formula & system & functional & remark & penetration of the Fermi level into the conduction band [eV] \\
\hline
AlAs (F-43m) with S on 6.25% of the As sites (1.4×10²¹ cm⁻³) & periodic array of neutral dopants, at the undoped r2SCAN lattice, no spin-orbit coupling & TASK on r2SCAN geometries & not checked against measurements & 0.533 \\
I-doped wurtzite CdSe (P6₃mc) with I on 2.78% of the Se sites (4.9×10²⁰ cm⁻³) & without spin-orbit coupling, r2SCAN+rVV10 cell size and shape kept as before doping, periodically spaced neutral dopants & TASK on r2SCAN geometries & not checked against measurements & 0.952 \\